Crystal & Symmetry & System & Theory & Result \\
\hline
elpasolite dipotassium sodium hexafluoroaluminate & - & (111) in-plane biaxial strain of -0.75% & PBE+D3 & calculated minimum direct band gap 6.958 eV \\
germanium selenide & - & 2D form, uniaxially strained by +6% along a shortest lattice vector, transverse dimensions unchanged & PBEsol & VBM depth below vacuum 4.77 eV \\
TaNb5C6 & P-6m2 & - & r2SCAN & theoretical density 8.570 g/cc; ⟨d_NN⟩ 2.270 Å; unit-cell edge length a 3.056 Å; unit cell dimension c 17.19 Å; average of the 6 shortest interatomic distances from the C site 2.273 Å \\
Ba2CuWO6 & I4/m & - & r2SCAN & total magnetic moment per atom 0.10 μB/atom \\